Computed values

compound; case; functional; remark; intrinsic activation energy of the surface step, from the adsorbed reactant [eV]
Ru(PF₂)₂(PF₃)* dissociation into Ru(PF₂)₂* and PF₃* on Ru(0001); -; r2SCAN+rVV10//rev-vdW-DF2; "the same calculation in rev-vdW-DF2 missed its lab check; a ligand is bound by another atom than usual"; 0.54
MoO(OH)Cl₂* dissociation into MoOCl₂* and OH* on Mo(111); -; optB88-vdW//rev-vdW-DF2; the same calculation in rev-vdW-DF2 missed its lab check; 0.41
*NH₂N → *NH₂ + *N over Rh(211); -; r2SCAN+rVV10//rev-vdW-DF2; "the same calculation in rev-vdW-DF2 missed its lab check; the slab's lower magnetic state isn't used"; 0.39
Al(C₂H₅)₃* → Al(C₂H₅)₂* + C₂H₅* on acac-precovered, Al-terminated θ-CuAl₂(001) (1.1 acac/nm²); 1.83 nm² cell, acac: acetylacetonate; optB88-vdW//rev-vdW-DF2; "the same calculation in rev-vdW-DF2 missed its lab check on clean surfaces' barriers; the surface itself rearranges; it may split as it lands"; 0.28